First-principles data

Within ωB97M-V/C-PCM//B3LYP-D4, Si–Ge oxidation by HO₂⁻(aq) in SiGe modeled as the SiH(GeH₃)(OH)-GeH₃ cluster (with 3 extra water molecules treated explicitly, 1 mol L⁻¹ etchant, oxidation via a multistep mechanism) (remark: this method missed its lab check; ωB97M-V's barriers for Ge and SiGe are far above those from measured etch rates) is found to have a Gibbs energy barrier at 25 °C (largest rise from the reactants or any minimum reached first) of 35.8 kJ/mol and a log10 of the Eyring rate per bond in s⁻¹ (25 °C, 1 mol/L of etchant) of 6.5.
Within LC-ωPBE-D3(BJ)/SMD//B3LYP-D4, the aqueous oxidation of the Si-Si bond of Si(OSiH3)3-SiH3 (a cluster model of silicon under its native oxide) by H2O2 (3 further explicit waters, etchant at 1 mol/L, an alternative to the lowest path found, multistep oxidation) (remark: this method missed its lab check) is found to have a Gibbs energy barrier at 25 °C (largest rise from the reactants or any minimum reached first) of 144.8 kJ/mol.